Computed values

When the etch step (*O)SiF3 + PF5(g) → *OPF4 + SiF4(g) (PF5 breaking the last Si-O back bond; once the site has reacted with 2 HF) on α-cristobalite SiO2(101) at a single-silanol coverage of 4.9 groups/nm² (supercell cross-section 1.63 nm²) is calculated with RPBE//r²SCAN+rVV10 (remark: not checked against measurements), the adsorption energy before reaction (negative if bound) is 0.22 eV, the reaction energy (from the separated reactants to the separated products) is -0.08 eV, the reaction energy (from the separated reactants to the adsorbed products, before desorption) is 0.12 eV and the desorption energy of the gaseous product is -0.20 eV. We ran HSE06 on r²SCAN geometries on a Ga atom (bonded to 4 O at 1.79 to 1.89 Å) in amorphous InGaZnO4 of low density (5.53 g/cm³) (defect-free, quenched sample 6) (remark: such values missed their lab check; a learned potential made the glass) and found that its quadrupole coupling C_Q of ⁷¹Ga is -21.4 MHz. We ran HSE06-D3(BJ)//r²SCAN+rVV10 on the reaction O-H* + Ru(EtCp)2 → O-Ru(EtCp)* + EtCpH (Ru(EtCp)2 = bis(ethylcyclopentadienyl)ruthenium) at a full inhibitor layer of (dimethylamino)trimethylsilane (bound by SiMe3(NMe2) + H* → SiC3H9* + C2H7N; 3.4 per nm²), less one molecule per cell, on Si(100)(2×1) saturated with one OH/H pair per dimer (all OH on one side of the row) (simulation cell cross-section 1.18 nm²) (remark: not checked against measurements; the separated products may be too high) and found that its reaction energy (from the separated reactants to the separated products) is 2.11 eV. When a C-on-O substitution (CO) in monoclinic hafnia (4-fold Hf-coordinated O site, mean distance 2.20 Å, total magnetic moment 1 μB for q = +1 and 0 μB for q = 0, metastable configuration for q = +1) is calculated with DD-r²SCAN (remark: one charge is never the lowest (negative U); the host also self-traps holes; such values missed their lab check), the emission width at 0 K (hole capture at charge 0) is 0.54 eV. When the reaction CH3CHCH* → CH3CCH* + H* on Mo(321) is calculated with r²SCAN+rVV10//rev-vdW-DF2 (remark: not checked against measurements), the reaction energy (each species adsorbed separately) is -1.09 eV. We ran rev-vdW-DF2 on PF3 adlayer on the Ru(0001) surface (cell cross-section 1.02 nm^2) and found that its work function (3.9 per nm²) is 5.73 eV, its mean Bader charge per adsorbate (3.9 per nm²) is -0.05 e, its work function (4.9 per nm²) is 5.75 eV, its mean Bader charge per adsorbate (4.9 per nm²) is -0.07 e, its work function (5.9 per nm²) is 5.73 eV and its mean Bader charge per adsorbate (5.9 per nm²) is -0.06 e.